compound; symmetry; case; theory; remark; result
columbite-type magnesium niobate; -; -; r2SCAN; -; "lattice thermal conductivity in its best direction at 300 K by the Boltzmann equation in r2SCAN 8.18 W/(m K); rise in the lattice thermal conductivity in r2SCAN at 300 K with one isotope of each element 0.72 %"
HgIn2O4; Fd-3m, cubic; -; HSE06 with spin-orbit coupling where it matters, at 300 K; -; density-of-states mass of the electrons in HSE06 0.18 mₑ
ordered CuIn0.5Ga0.5Te0.5S1.5; P1, triclinic; -; phonons at Γ and the response to a field (r²SCAN); -; "static permittivity, as AMSET was given it 11.9; polar phonon's effective energy 32 meV"
Sr3Ge2Sb4; P21/c, monoclinic; -; r²SCAN+rVV10; -; volume 32.8 Å³ per atom
MgHg3Se4; P-43m; (100) surface; r2SCAN; may be polar; surface energy 1.20 J/m²
SrMgF4 (strontium magnesium fluoride); Cmc21, orthorhombic; -; HSE06; -; theoretical band gap 9.23 eV
Li4Ni3Ti3Sb2O16; Cm, monoclinic; -; r²SCAN+U; -; theoretical least direct gap 1.38 eV
KAu3Cd4; P4/mmm; -; r2SCAN; -; bulk modulus 56 GPa